fluorine-terminated rutile SnO2(110) at 9.3 F nm⁻², reaction Sn(CH3)* + F* + Al(CH3)3(g) → Sn(CH3)2* + AlF(CH3)2(g) at a top Sn atom (originally bonded to 5 O and 1 F), 1.29 nm² cell by rev-vdW-DF2//r2SCAN+rVV10 (remark: not checked against measurements; a state may be metastable; sensitive to the slab's thickness) -> ΔE of ligand uptake 0.73 eV
short-circuited SrRuO3/BaTiO3/SrRuO3 (001) capacitor with a tetragonal P4mm film and SrO-terminated electrodes, 17 cation planes thick, ending in TiO2, cubic perovskite SrRuO3 strained to fit the film, abrupt single-domain model, with Zr in place of all the outermost cations at its top interface, polarized toward the top interface, at the interface that the polarization points toward by r2SCAN+rVV10 (remark: not checked against measurements) -> number of contacts per unit area between film Zr and electrode O atoms 6.4 per nm², shortest contact distance between film Zr and electrode O atoms 2.02 Å, ⟨d⟩ of Zr(film)–O(electrode) contacts 2.02 Å, number of contacts per unit area between film O and electrode Sr atoms 25.4 per nm², shortest contact distance between film O and electrode Sr atoms 3.13 Å, ⟨d⟩ of O(film)–Sr(electrode) contacts 3.13 Å
ordered Hf0.5Zr0.5O2 in Pc, platinum on the hafnium site, net spin 1 μB at charge -1 and 0 μB at charge -2, in a metastable form at charge -2 by HISS (remark: one vibration describes it poorly; such barriers missed their lab check, and real ones can be far lower) -> classical activation energy for electron capture at charge -1, from the CC diagram 0.33 eV, Marcus barrier for conduction-band electron capture by the -1 charge state 0.24 eV
reaction Ru(EtCp)(dmpd)* → Ru(CH3C(CH2)CC(CH2)CH3)(EtCp)* + H* on Ru(10-11), dmpd: 2,4-dimethylpentadienyl by harmonic transition-state theory on RPBE//rev-vdW-DF2 -> log₁₀(k_−1/s⁻¹), reverse step, per site with θ = 1 for each reacting adsorbate, T = 300 °C -13.0, log10 of the reactive sticking probability at 300 °C -15.2
clean Cu(111) surface, reaction Ru(EtCp)(NC4H4) → Ru(NC4H4)* + EtCp* (Ru(EtCp)(NC4H4) = (ethylcyclopentadienyl)(pyrrolyl)ruthenium), 0.88 nm² cell by RPBE//r2SCAN+rVV10 (remark: r2SCAN+rVV10 missed its lab check on barriers; crowded by its periodic images; the saddle may be that of another motion) -> ΔE_TS (vs. separated reactants) 3.39 eV
aqueous reaction between the HF2⁻ anion and Si(SiH3)F2-H (a cluster analogue of silicon) that breaks the Si–H bond, 3 further explicit waters, etchant at 1 mol/L, associative path by DLPNO-CCSD(T)/CBS//B3LYP-D4 plus ωB97M-V/SMD solvation (remark: this method missed its lab check) -> free energy of activation ΔG_act (25 °C, max. rise from reactants or any prior minimum) 44.3 kJ/mol, log10 of the Eyring rate constant per bond (s⁻¹) at 25 °C and 1 M etchant 5.0
NiSi(010) (clean surface, Pnma indexing, b = shortest axis), surface Ni atom (bonded to 4 Si, and to 2 C of the adsorbate; 0.2 Å above the adsorbate-free surface's top heavy atom) beside intact adsorbed aniline, coverage 0.89 per nm² by r2SCAN ΔSCF on r2SCAN+rVV10 geometries (remark: its lab check passed, but had no case like this; the thin slab distorts; the surface is metastable, as it has a lower form) -> Ni 2p3/2 binding energy shift relative to the substrate peak -0.57 eV, Ni 2p3/2 initial-state shift vs. the substrate line -0.61 eV, final-state component of the Ni 2p3/2 CLS (referenced to the substrate line) 0.04 eV
a-SiO2 slab with 4.1 surface OH per nm², inhibitor layer of butylphosphonic acid (bound by BuPO3H2 + OH* → PC4H10O3* + H2O), 1.45 nm² cell by optB88-vdW//r2SCAN+rVV10 (remark: r2SCAN+rVV10 missed its lab check on layers' densities and losses; one patch of a glass that a learned potential made; the reference surface relaxed to a lower form; the slab has a lower form) -> saturation density of molecules, until sites are exhausted or further molecules bind over 0.6 eV more weakly than the first 3.4 molecules per nm²
single gas-phase pair of neutral C and Co atoms, lowest electronic state found, head-on collision, by centre-of-mass energy by scalar-relativistic CCSD(T) (remark: not checked against measurements) -> r_min at 1000 eV 0.338 Å, r_min at 3000 eV 0.2097 Å
Al substituting for Ti at the (113) twin boundary in C54 TiSi2, 1.4 solute atoms per nm², with a the shortest axis and c the longest by LAK + Landauer transport (remark: the same calculation in r2SCAN missed its lab check on pure metals' clean boundaries; may not be converged) -> additional specific resistance due to the solute 0.23 fΩ m², RA product 1.89 fΩ m², 1 − T̄ (T̄ = mean electron transmission probability) 53.3 %, area-normalized Landauer conductance 0.2820 ×10¹⁵ S/m²
O vacancy near the interface of SiO2 on Si-strained Si0.75Ge0.25(001), 0.1 Å into the amorphous SiO2 from interface 1, total charge 0, reaction: Si-Si + H2 → Si-H + H-Si by r2SCAN + harmonic transition-state theory (remark: one path at one site in one model; only H's modes are counted; no tunnelling; not checked against measurements) -> H/D KIE for the forward step at 125 °C 2.2, H/D KIE for the forward step at 400 °C 2.1, KIE (k_H/k_D) of the reverse reaction at 125 °C 2.5, KIE (k_H/k_D) of the reverse reaction at 400 °C 1.9
zinc-blende SiGe in F-43m, interstitial H next to interstitial O, an ordered alloy, charge 0, spin 1/2, about Cs symmetry, nucleus: Si with 4 Ge at 2.40 Å, 5.98 Å from the atom with the most spin by HSE06 (remark: this charge is never the stable one; the isotropic part lacks core polarization) -> ²⁹Si principal hyperfine coupling constant (smallest in magnitude) -22.6 MHz, ²⁹Si hyperfine parameter A_2 (principal values ordered by magnitude) -23.6 MHz, largest-magnitude principal value of the ²⁹Si hyperfine tensor -31.5 MHz
aq. reaction yielding H2O + Si(OSiH3)3(OP(O)(OH)2) from H3PO4 + Si(OH)(OSiH3)3, undissociated molecules at 1 mol/L in pure water, no explicit solvent by DLPNO-CCSD(T)/CBS//B3LYP-D4 plus ωB97M-V/SMD solvation (remark: checked against only a few measurements) -> free-energy change ΔG from reactants to products at 25 °C 6.4 kJ/mol
polar orthorhombic (Pca21) ZrO2 with Y on 6.25% of the cation sites and compensating vacancies on 1.56% of the O sites, (001) film at +2% biaxial strain, one quasi-random Zr30Y2O63 cell, single domain, axis 1 the long one and 3 along the polarization as counted from fluorite by r2SCAN+rVV10 (remark: not checked against measurements) -> C44 76 GPa, C55 59 GPa, C66 90 GPa
a-Si3N4 with 4.3 NH2/nm² and 4.3 NH/nm², (cyclopentadienyl)tris(dimethylamido)hafnium adsorbed on a full inhibitor layer of benzotriazole (bound by benzotriazole + NH2* → C6H4N3* + NH3; 3.4 per nm²), 1.16 nm² cell, gas at 10 Pa by transition-state theory on r2SCAN+rVV10 (remark: not checked against measurements; one patch of a glass that a learned potential made; the slab has a lower form; with estimated vibrations) -> log10(θ) at adsorption-desorption equilibrium for the intact molecule, 250 °C, reactions ignored -8.9
pristine TiN(100), reaction Ru(tmm)(CO)3 → Ru(tmm)(CO)2* + CO* (Ru(tmm)(CO)3 = tricarbonyl(trimethylenemethane)ruthenium) at a full inhibitor layer of N,N-dimethylaniline (bound by PhNMe2 → C8H10N* + ½ H2; 2.2 per nm²), 1.78 nm² cell, gas at 10 Pa by transition-state theory on optB88-vdW//r2SCAN+rVV10 (remark: not checked against measurements; a by-product's leaving isn't counted; its electronic state is in doubt; the product can fall back, so it assumes a further step that takes 1 s; with estimated vibrations) -> log10(net TOF / s⁻¹) at 150 °C, without competing reactions -20.3, log10(net TOF / s⁻¹) at 250 °C, without competing reactions -19.0, log10(net TOF / s⁻¹) at 350 °C, without competing reactions -18.1
Si(100)-(2×1), with one H on each dimer atom, carrying the product of Mo(CO)6 → Mo(CO)5* + CO, reaction Mo(CO)5* + H2 → Mo(CO)4(H2)* + CO, 1.18 nm² cell, gas at 10 Pa by transition-state theory on r2SCAN+rVV10 (remark: not checked against measurements; a lower path may exist; the ligand could probably leave far faster unaided) -> Arrhenius activation energy of the reaction from the adsorbed state at 250 °C 1.53 eV, base-10 logarithm of the Arrhenius A factor for reaction from the adsorbed precursor state in s⁻¹ at 250 °C 12.2, log k (base 10, k in s⁻¹) for the surface reaction from the adsorbed state at 250 °C -2.6, log10(k_rev/s⁻¹) at 250 °C 8.1, log10 of the reactive sticking coefficient at 250 °C -14.9
cyclo[CH(SiCl3)CHCHCHCH] adsorbed on Si-terminated tetragonal MoSi2(112) by optB88-vdW//rev-vdW-DF2 (remark: the same calculation in rev-vdW-DF2 missed its lab check) -> chemisorption or physisorption energy (negative if bound) -1.98 eV, energy of formation from HCl(g), SiH4(g), CH4(g) and H2(g) 1.33 eV
layered hexagonal (held flat) GaN with La on 16.7% of the cation sites, clamped to the wurtzite phase's (0001) plane at -3% biaxial strain, one quasi-random Ga40La8N48 cell by r2SCAN (remark: not checked against measurements) -> relative energy (wurtzite film = 0) 409.3 meV per formula unit
low-density non-crystalline InGaZnO4 (mass density 5.53 g/cm³), In atom (bonded to 5 O; to 6 O without the defect; 2.73 Å from the defect) at an O vacancy holding one H (charge +1; as H on metal; the missing O was bonded to 2 In and 1 Ga; nearest metals Ga at 2.0 Å, In at 2.1 Å, In at 2.7 Å, Ga at 3.0 Å and Zn at 3.3 Å) by HSE06 on r2SCAN geometries (remark: such values missed their lab check, which had only other elements; a learned potential made the glass) -> ¹¹⁵In C_Q 245 MHz
bilayer of WSSe (Se-W-S from the bottom) on WSe2 in AbA AbA stacking, sites lettered from the bottom, anions in capitals, strained to a common lattice by HSE06-D3(BJ) on r2SCAN+rVV10 geometries (remark: not checked against measurements) -> potential step (top vacuum minus bottom vacuum) -729.5 mV
clean Mo(110) surface, reaction TaCl5 → TaCl4* + Cl* at a full inhibitor layer of butanethiol (bound by BuSH → C4H9S* + ½ H2; 5.9 per nm²), 1.54 nm² cell, gas at 10 Pa by transition-state theory on optB88-vdW//r2SCAN+rVV10 (remark: not checked against measurements; from a constrained structure, not a true saddle; its electronic state is in doubt; the final products' energy is unknown; the inhibitors move aside, over an unknown barrier; the top may be a constrained point on the way into the layer; with estimated vibrations) -> log10(net TOF / s⁻¹) at 250 °C, without competing reactions -26.5, log10(net TOF / s⁻¹) at 400 °C, without competing reactions -20.8, log10(net TOF / s⁻¹) at 550 °C, without competing reactions -17.1
Co2Ga7Mg3 in C2/c, r2SCAN structure, axes a < c < b by HSE06 + Boltzmann transport with a constant mean free path (remark: the same calculation in r2SCAN missed its lab check; so anisotropic that a polycrystal's value can lie far from the mean) -> direction-averaged ordinary low-field Hall coefficient R_H at 295 K (negative for electrons) 2.92 ×10⁻¹⁰ m³/C
Au2Y in I4/mmm by RPBE (remark: not checked against measurements) -> aa component of the squared intraband plasma frequency, (ħω_p,aa)² 21.1 eV², cc component of the squared intraband plasma frequency, (ħω_p,cc)² 24.8 eV²
Al2Y in Fd-3m, Cl on Y's site by LAK + defect scattering theory (remark: not checked against measurements) -> residual resistivity increase per at.% of defects, dilute limit 48.9 μΩ cm per at.%
an isolated pair of neutral K and Se atoms, lowest electronic state found, head-on collision, by centre-of-mass energy by scalar-relativistic ωB97M-V (remark: not checked against measurements) -> r_min at 1 eV 2.008 Å, r_min at 3 eV 1.880 Å, r_min at 10 eV 1.631 Å, r_min at 30 eV 1.340 Å, r_min at 100 eV 1.045 Å, r_min at 300 eV 0.775 Å
zinc-blende ZnTe, interstitial hydrogen atom, in the lowest form on its migration path by r2SCAN (remark: a rival form or path lies close; not checked against measurements) -> lowest principal value of the elastic dipole tensor for q = -1, E_F = E_VBM (positive = expansive) 0.5 eV, intermediate principal value of the elastic dipole tensor (positive = expansive) for charge state -1, Fermi level at the VBM 1.8 eV, most positive principal value of the elastic dipole tensor for charge state -1, Fermi level pinned at the VBM (positive for an expansive defect) 2.1 eV
N on As's site in free-standing monolayer arsenene (buckled honeycomb) by dielectric-dependent range-separated hybrid r2SCAN (remark: depends on the cell's size; such values missed their lab check) -> (−1/0) charge transition level above the VBM 2.80 eV, (−1/0) charge transition level below the CBM 0.29 eV, Fermi-level position of the 0/-1 charge-state transition, with the vacuum level as zero -3.50 eV
ZrO2 in the polar orthorhombic Pca2_1 phase, clamped to the polar phase's (001) plane at -2% biaxial strain, in its own lowest orientation by r2SCAN+rVV10 -> volume per cation 33.87 Å³, average in-plane normal stress, (σ_1 + σ_2)/2, tension positive -0.6 GPa
Ruddlesden-Popper Sr3Ti2O7 with 1 K for Sr and 1 Ta for Ti in 2 formula units, lowest arrangement found, stress-free, space group Amm2 by r2SCAN+rVV10 (remark: not checked against measurements) -> normalized projection of the VBM onto O atoms 0.98, fraction of Ti character at the bottom of the conduction band 0.66, fraction of Ta character at the bottom of the conduction band 0.28
gaseous acetonitrile (MeCN), N atom (bonded to C), isolated molecule by PBEsol ΔSCF on r2SCAN+rVV10 geometries -> N 1s BE (vs. E_vac, one-point calibration to experiment) 405.38 eV, XPS chemical shift of N 1s vs. N bonded to 3 H in NH3(g) -0.14 eV
interstitial N in a stack of orthorhombic Hf0.5Zr0.5O2 between TiN(111) electrodes with 5.6 more O per nm², 1.4 Å from the electrode's outer plane at interface 2, 6.3×10¹³ per cm² by HSE06 (remark: one site in one model; the defect moves or rebonds away from this site; run without spin) -> Bader electron transfer from the defect to the electrode -1.05, Bader charge of the N atom -1.77 e